crystal; system; functional; remark; result
Sc-W co-doped m-Hf0.5Zr0.5O2 (P21/c), 6.25 cat% Sc and 3.12 cat% W; zero stress, one Zr15Hf14Sc2WO64 special quasirandom structure (SQS); r2SCAN+rVV10; -; "lattice angle β 99.2 degrees; volume/cation 34.47 Å3"
methylated amorphous SiO2 (a model of SiOCH), with 2.8 Si-CH3 and 1.4 OH per nm²; inhibitor layer of butylamine (bound by BuNH2 + OH* → C4H10N* + H2O), 1.45 nm² cell; rev-vdW-DF2//r2SCAN+rVV10; "r2SCAN+rVV10 missed its lab check on layers' densities and losses; another form might fill its gaps; one patch of a glass that a learned potential made; the slab may have a lower form; this layer may not form"; coverage at saturation, defined by site exhaustion or by further molecules gaining over 0.6 eV less than the first 0.7 molecules per nm²
CH3CCHCCH2* → CH3CCHCCH* + H* on Ni/Si-terminated NiSi(111); -; optB88-vdW//rev-vdW-DF2; the same calculation in rev-vdW-DF2 missed its lab check; reaction barrier measured from the adsorbed reactant 0.99 eV
gaseous Cu(iPr-amd); 10 Pa in 100 Pa of N2, iPr-amd: N,N'-diisopropylacetamidinate; unimolecular rate theory on CCSD(T)//PBE0-D3(BJ); "the same calculation in ωB97M-V missed its lab check on main-group rates; the vapour is mostly oligomers, which may decompose faster; faster routes may be missing"; "log10 of the total one-step unimolecular decomposition rate by way of monomers in s⁻¹ (100 °C) -21.2; log10 of the total one-step unimolecular decomposition rate by way of monomers in s⁻¹ (200 °C) -10.9; log10 of the total one-step unimolecular decomposition rate by way of monomers in s⁻¹ (300 °C) -4.9; log10 of the total one-step unimolecular decomposition rate by way of monomers in s⁻¹ (400 °C) -0.8; temperature at which the total one-step unimolecular decomposition rate by way of monomers reaches 0.01 s⁻¹ 365 °C"